r2SCAN+rVV10 run on amorphous Si3N4, surface groups: 4.3 NH2/nm² + 4.3 NH/nm², reaction N-H* + Ru(EtCp)2 → N-Ru(EtCp)* + EtCpH (Ru(EtCp)2 = bis(ethylcyclopentadienyl)ruthenium) at a full inhibitor layer of benzotriazole (bound by benzotriazole + NH2* → C6H4N3* + NH3; 3.4 per nm²), simulation cell cross-section 1.16 nm² (remark: not checked against measurements; a structure isn't fully relaxed; from a constrained structure, not a true saddle; its edge-sharing tetrahedra may be unusually reactive; one patch of a glass that a learned potential made; the slab has a lower form) finished: transition-state level, with the zero of energy at the separated reactants = 5.82 eV, activation barrier from the adsorbed state = 6.52 eV, change in transition-state energy due to the inhibitor (inhibited − uninhibited, most favorable site on each) = 4.20 eV
ωB97M-V//r2SCAN+rVV10 run on amorphous SiO2 with 4.1 OH per nm², reaction O-H* + AlMe3 → O-AlMe2* + CH4 (AlMe3 = trimethylaluminium) at a full inhibitor layer of acetic acid (bound by AcOH + OH* → C2H3O2* + H2O; 3.4 per nm²), less one molecule per cell,, 1.45 nm² cell (remark: not checked against measurements; one patch of a glass that a learned potential made; the slab has a lower form) finished: transition-state level, with the zero of energy at the separated reactants = -0.32 eV, activation barrier from the adsorbed state = 0.79 eV, change in transition-state energy due to the inhibitor (inhibited − uninhibited, most favorable site on each) = 0.40 eV, ΔE, separated reactants → adsorbed products = -2.16 eV, E(separated products) − E(separated reactants) = -2.01 eV
optB88-vdW//r2SCAN+rVV10 run on pristine Ru(0001), reaction Hf(NMe2)4 → Hf(NMe2)3* + NMe2* (Hf(NMe2)4 = tetrakis(dimethylamido)hafnium) at a full inhibitor layer of butanethiol (bound by BuSH → C4H9S* + ½ H2; 5.7 per nm²), simulation cell cross-section 1.57 nm² (remark: not checked against measurements; a surface atom is drawn up, over an unknown barrier; from a constrained structure, not a true saddle) finished: transition-state level, with the zero of energy at the separated reactants = 6.30 eV, activation barrier from the adsorbed state = 7.06 eV, change in transition-state energy due to the inhibitor (inhibited − uninhibited, most favorable site on each) = 8.86 eV
optB88-vdW//r2SCAN+rVV10 run on pristine W(110), reaction SiH2(NEt2)2 → SiH(NEt2)2* + H* (SiH2(NEt2)2 = bis(diethylamino)silane) at a full inhibitor layer of butanethiol (bound by BuSH → C4H9* + S* + ½ H2; 2.7 per nm²), less one molecule per cell,, simulation cell cross-section 1.48 nm² (remark: not checked against measurements; an unconfirmed saddle) finished: transition-state level, with the zero of energy at the separated reactants = -2.81 eV, change in transition-state energy due to the inhibitor (inhibited − uninhibited, most favorable site on each) = 0.49 eV